YAP (yttrium orthoaluminate), interstitial copper; the study of a defect (r²SCAN, against HSE06's band edges); E_f(defect) at E_F = (E_V + E_C)/2 for the most favorable chemical potentials: 6.23 eV; Cu_i formation energy (E_F at midgap, elemental Cu reference): 6.23 eV